Simulation summary

homogeneous gas reaction in which PtHCl(CO)2 and BH3 swap ligands to yield PtH2(CO)2 and BH2Cl by collision theory for hard spheres 5 Å across (remark: not checked against measurements; no saddle was found, and the real rate may be far lower) → log10 of an upper limit on the rate constant (cm³ molecule⁻¹ s⁻¹) at 100 °C in the high-pressure limit -9.2, log10 of an upper limit on the rate constant (cm³ molecule⁻¹ s⁻¹) at 200 °C in the high-pressure limit -9.2, log10 of an upper limit on the rate constant (cm³ molecule⁻¹ s⁻¹) at 300 °C in the high-pressure limit -9.1, log10 of an upper limit on the rate constant (cm³ molecule⁻¹ s⁻¹) at 400 °C in the high-pressure limit -9.1
amorphous In-Zn-O with In:Zn = 1:1, O atom (bonded to 3 In and 1 Zn; 2.43 Å from the defect) at an O vacancy with one H 4.2 Å away (charge +1; as H on metal; the missing O was bonded to 3 In and 1 Zn; the metals nearest to the vacant site are In at 2.0 Å, In at 2.3 Å, In at 2.5 Å, Zn at 2.6 Å and Zn at 2.6 Å) by HSE06 on r²SCAN geometries (remark: such values missed their lab check; a learned potential made the glass) → ¹⁷O C_Q -2.83 MHz
polar orthorhombic (Pca21) Hf0.5Zr0.5O2 with Mg on 6.25% of the cation sites and W on 6.25% of the cation sites, no applied stress, random alloy modelled by one Hf14Zr14Mg2W2O64 SQS, single-domain, axis convention: 1 the longest axis, 3 parallel to P on the fluorite-referenced branch by DFT (LDA) (remark: not checked against measurements) → d33 -3.0 pm/V, d31 -2.5 pm/V, d32 -1.8 pm/V, d15 -2.6 pm/V, d24 8.7 pm/V, film piezoelectric modulus d33,f under substrate clamping, along c -4.41 pm/V
monoclinic (P21/c) Hf0.25Zr0.75O2 with La on 6.25% of the cation sites and compensating vacancies on 1.56% of the O sites, stress-free, one quasi-random Zr23Hf7La2O63 cell by r²SCAN+rVV10 (remark: not checked against measurements) → total energy difference with respect to the polar Pca2_1 polymorph -12.3 meV per formula unit
supported Fe_3 cluster on bare TiC(100), putative global minimum, unreacted with the surface by r²SCAN+rVV10 (remark: this method missed its lab check) → energy gain per atom on clustering of isolated adatoms (positive if clustering is favourable) 0.54 eV, energy required to detach a single atom from the cluster onto the bare surface as an isolated adatom 0.96 eV, energy per atom relative to the bulk metal 1.29 eV, mean adsorption energy per atom relative to free atoms (positive = exothermic) 3.59 eV
amorphous In-Ga-O with In:Ga = 1:5, O atom (bonded to 2 Ga; 2.91 Å from the defect) at an O vacancy holding one H (charge -1; as H on metal; the missing O was bonded to 1 In and 2 Ga; nearest metals Ga at 1.4 Å, Ga at 1.6 Å, In at 2.4 Å, Ga at 2.8 Å and Ga at 3.4 Å) by DFT (r2SCAN) (remark: such values missed their lab check; a learned potential made the glass; metals trap two of the electrons, and in HSE06 such forms are almost never as stable as charge +1) → ¹⁷O C_Q 4.08 MHz, EFG asymmetry parameter η 0.79
the reaction Al(CH3CH(CH2)CH3)(MeCp)* → Al(CH3CH(CH2)CH3)* + (MeCp)* on Al/Sc-terminated Al3Sc(111) by harmonic transition-state theory on r²SCAN+rVV10//rev-vdW-DF2 (remark: the same calculation in rev-vdW-DF2 missed its lab check on barriers; no saddle, as the path falls straight to the products) → 200 °C forward rate constant, log10(k/s⁻¹) 11.1, 300 °C forward rate constant, log10(k/s⁻¹) 11.3, 400 °C forward rate constant, log10(k/s⁻¹) 11.4, log10 of the reverse rate coefficient in s⁻¹ per surface site at 300 °C, for unit coverages of the reacting species 3.2
bare AlN(10-10), O atom (in C12H10Co2O6; bonded to C; 4.1 Å above the adsorbate-free surface's top heavy atom) of reacted dicobalt hexacarbonyl tert-butylacetylene (rearranged), coverage 0.59 per nm² by r²SCAN on r²SCAN+rVV10 geometries (remark: other products may be lower; less sure, as electrons probably drifted into a level that the hole pulls down) → Bader charge on core-ionised O, counting the hole's positive charge -0.69 e, screening electrons gained by the adsorbate with the core hole (Bader count, which overstates charge transfer) 0.31